Computed values

Within HSE06, interstitial H near the interface of amorphous HfO2 on amorphous In3GaZn2O8 (5.6 Å into the amorphous HfO2 from interface 2, bonded to 1 Hf + 1 O at charge +1, bonded to 2 Hf at charge -1) (remark: one site in one model; one charge is only metastable; this method missed its lab check) is found to have an ε(+1/-1) − E_VBM, a-In3GaZn2O8 of 3.41 eV, a CTL (+1/-1) depth below the a-In3GaZn2O8 CBM of -1.14 eV, an ε(+1/-1) − E_VBM, a-HfO2 of 3.32 eV and a CTL (+1/-1) depth below the a-HfO2 CBM of 2.24 eV.
Within TASK, V_In–2H complex near the interface of a-Al2O3 on a-In3GaZn2O8 (2.3 Å into the a-In3GaZn2O8 from interface 1) (remark: one site in one model; one charge is only metastable; the glass itself may hold the carrier; the same calculation in HSE06 missed its lab check) is found to have an ε(+2/+1) − E_VBM, a-In3GaZn2O8 of -0.14 eV and an ε(0/-1) − E_VBM, a-In3GaZn2O8 of -0.22 eV.